Formula & Space group & System & Theory & Thickness needed to block 193 nm light to OD 3 [nm] & Optical constant n of the film at a wavelength of 193 nm & k (film, λ = 193 nm) \\
\hline
ThOsSb$_{3}$ & #57 & gap: HSE06 & r2SCAN, with independent particles & 41 & 1.72 & 2.57 \\
Sc2SnSe4 & R-3m & gap: HSE06 & r2SCAN+rVV10 with the gap of HSE06, with independent particles & 58 & 1.23 & 1.92 \\
BaIr$_{2}$Sn$_{2}$ & #129 & gap: HSE06 & r2SCAN, with independent particles & 63 & 1.95 & 1.67 \\
Ni$_{2}$MnS$_{3}$ & #194 & gap: HSE06 & r2SCAN with the gap of HSE06, with independent particles & 79 & 2.20 & 1.33 \\
Sc$_{15}$Ru$_{20}$In$_{4}$Ga & #87 & gap: HSE06 & r2SCAN, with independent particles & 46 & 1.26 & 2.42 \\
GeSeS & P21/c & gap: HSE06 & r2SCAN with the gap of HSE06, with independent particles & 68 & 2.39 & 1.52 \\
A15 Mo3Ge & Pm-3n & gap: HSE06 & PBEsol, with independent particles & 36 & 1.89 & 2.93 \\
Hf$_{2}$TiPt$_{3}$Zn$_{3}$ & #63 & gap: HSE06 & PBEsol, with independent particles & 45 & 1.75 & 2.36 \\
Bi$_{3}$Rh$_{3}$O$_{11}$ & #201 & gap: HSE06 & r2SCAN, with independent particles & 58 & 2.01 & 1.82 \\
Ca$_{12}$Al$_{8}$Sb$_{15}$As & #6 & gap: HSE06 & r2SCAN with the gap of HSE06, with independent particles & 53 & 1.07 & 2.10 \\
CsCaInS$_{3}$ & #63 & gap: HSE06 & r2SCAN with the gap of HSE06, with independent particles & 75 & 2.45 & 1.38 \\
TiTaO$_{2}$ & #166 & gap: HSE06 & r2SCAN, with independent particles & 67 & 1.73 & 1.60 \\
BiAuO$_{2}$ & #11 & gap: HSE06 & r2SCAN with the gap of HSE06, with independent particles & 67 & 2.15 & 1.56 \\
Bi$_{2}$O$_{2}$Te & #139 & gap: HSE06 & r2SCAN with the gap of HSE06, with independent particles & 54 & 1.27 & 2.06 \\
Bi$_{4}$Ta$_{6}$Nb$_{13}$O$_{13}$ & #99 & gap: HSE06 & r2SCAN, with independent particles & 50 & 1.67 & 2.16 \\
ScW$_{2}$B$_{4}$ & #71 & gap: HSE06 & PBEsol, with independent particles & 50 & 1.81 & 2.14 \\
Y$_{3}$CuH$_{4}$ & #123 & gap: HSE06 & r2SCAN, with independent particles & 77 & 1.40 & 1.43 \\
Bi$_{2}$SnS$_{4}$ & #62 & gap: HSE06 & r2SCAN with the gap of HSE06, with independent particles & 52 & 1.14 & 2.15 \\
Ir$_{5}$Se$_{8}$ & #12 & gap: HSE06 & r2SCAN+rVV10, with independent particles & 56 & 2.08 & 1.89 \\
BaRe$_{2}$Os$_{2}$Si$_{4}$ & #12 & gap: HSE06 & r2SCAN, with independent particles & 53 & 1.90 & 2.00 \\
Lu$_{2}$RhIr & #225 & gap: HSE06 & r2SCAN, with independent particles & 51 & 1.77 & 2.11 \\
CaAl2C2 & P-3m1 & gap: HSE06 & r2SCAN with the gap of HSE06, with independent particles & 73 & 2.76 & 1.40 \\
LaIrSb3 & Pbcm & gap: HSE06 & r2SCAN, with independent particles & 48 & 1.55 & 2.28 \\
WNiB & #62 & gap: HSE06 & r2SCAN, with independent particles & 41 & 2.09 & 2.53 \\
KTaSb$_{2}$O$_{6}$ & #205 & gap: HSE06 & r2SCAN with the gap of HSE06, with independent particles & 88 & 2.09 & 1.19 \\
Hg$_{2}$TaNbS$_{4}$ & #6 & gap: HSE06 & r2SCAN+rVV10, with independent particles & 52 & 2.02 & 2.04 \\
IrGe & Pnma & gap: HSE06 & r2SCAN, with independent particles & 42 & 2.57 & 2.41 \\
Ta$_{6}$Nb$_{4}$O$_{7}$ & #123 & gap: HSE06 & PBEsol, with independent particles & 49 & 1.56 & 2.19 \\
CaBi$_{6}$S$_{4}$ & #164 & gap: HSE06 & r2SCAN, with independent particles & 70 & 0.96 & 1.61 \\
Hg$_{2}$Zn$_{3}$Se$_{3}$ & #25 & gap: HSE06 & r2SCAN+rVV10, with independent particles & 53 & 1.84 & 2.01 \\
Re$_{2}$Mn$_{3}$Be & #63 & gap: HSE06 & r2SCAN, with independent particles & 43 & 1.13 & 2.55 \\